Computed values

DFT-r2SCAN run on rhombohedral Ni3RhGa4 in R3, No. 146 finished: volume = 12.8 Å³/atom
DFT-r2SCAN run on tetragonal Cu5AlGe in P4/mmm, No. 123 (remark: metallic, and in good metals electrons carry most of the heat) finished: bulk over shear modulus = 3.05, longitudinal sound speed = 5.03 km/s, transverse sound speed = 2.40 km/s, mean sound speed = 2.70 km/s, Debye temperature = 340 K, minimum lattice thermal conductivity = 0.98 W/(m K)